Computed values

GeSn₇ in No. 215, uniaxially strained by +1.6% along [110]
functional: optB88-vdW
density of states within about 0.2 eV of the Fermi level: 0.108 states/eV per atom
energy relative to the unstrained cell: 1.392 meV/atom
uniaxial stress, positive in tension: 0.810 GPa

Al₃As₅Ga₃Sb in No. 156, +1% biaxial strain parallel to (0001)
functional: DFT (r2SCAN)
lowest optical phonon at the zone centre (negative if imaginary): 39.44 cm⁻¹

Cd₃S₈Zn₅ in No. 156
functional: PBEsol+D3
mean electron mass: 0.16 electron masses

Ta4SeTe, sheet
functional: DFT (PBE)
mean distance to the nearest neighbour: 2.820 Å
height between the outermost atoms: 7.534 Å
lattice constant a: 3.423 Å
mean distance from the Te site to its 5 nearest neighbours: 2.948 Å

FSi₂Y₃ in No. 115
functional: DFT (r2SCAN)
density of states within about 0.2 eV of the Fermi level: 0.622 states/eV per atom

AgIn₂ in No. 160, uniaxially strained by +1.5% along [112̄0]
functional: DFT (PBE)
remark: doubtful: the cells may differ in a second way, such as a distortion that only some of them made, so their differences needn't come from the stated change
lattice constant a: 3.419 Å
lattice constant c: 21.15 Å
density: 7.799 g/cm³
mean distance to the nearest neighbour: 2.919 Å
shortest distance from In to its first shell of neighbours: 2.919 Å
longest distance from In to its first shell of neighbours: 3.920 Å

HfO₄Si in No. 141, [100], [001] shear strain component = +2.25%
functional: DFT (PBE)
energy relative to the unstrained cell: 1.847 meV/atom
shear stress: 2.362 GPa

Al₂BiO₆Sc in No. 146
functional: MACE-MPA-0 (machine-learned potential)
volume: 11 Å³ per atom